DFT results

Crystal, Space group, Theory, BTE-calculated a-axis lattice thermal conductivity κ_L at T = 300 K at the HSE06 level [W/m·K], Lattice thermal conductivity κ_b at 300 K from HSE06 BTE calculations [W/m·K], BTE-predicted c-direction phonon thermal conductivity κ_ph at 300 K in HSE06 [W/m·K], "Mean free path above which phonons carry half of the heat at 300 K (Boltzmann transport, HSE06) [nm]", Tr(κ_L)/3 of the isotope-pure crystal at 300 K from the phonon Boltzmann equation with HSE06 [W/m·K], "Relative weight of the four-phonon channel in the scattering of phonons that carry heat, from HSE06-based Boltzmann transport at 300 K [%]"
orthorhombic Tb2TeS2, Immm, HSE, 4.45, 4.15, 2.19, 16.9, 3.63, 27.4
tetragonal In2MoO6, P42/mnm, HSE, 6.02, 6.02, 5.56, 14.2, 5.89, 9.9